Simulation summary

Task: estimate the r2SCAN+rVV10 result for AgTlFr2I6 (#225).
Answer: spectral position of the reflectivity minimum 410 nm and reflectivity at the bottom of the spectral dip 8 %

Task: estimate the r²SCAN result for ScRh2P2 (I4/mmm).
Answer: average Bader charge of Sc 1.65 e, average Bader charge of Rh -0.38 e and average Bader charge of P -0.45 e

Q: What does r²SCAN give for Al2NiZr6 (#189)?
A: The magnitude of the Al quadrupole coupling constant is 10.7 MHz and the frequency of the uppermost Al NQR line is 3.21 MHz.

Task: estimate the r²SCAN result for NbPN3 (#38).
Answer: average Bader charge of Nb 2.18 e, average Bader charge of P 3.57 e and average Bader charge of N -1.92 e